Calculated properties

crystal	space group	functional	calculated minimum direct band gap [eV]	calculated Eg^SOC [eV]	density ρ [g/cm3]	decomposition energy (negative if stable) [meV per atom]
Li11CuMo6O24	P1, triclinic	hybrid DFT (HSE06)	4.24	4.21	3.14	35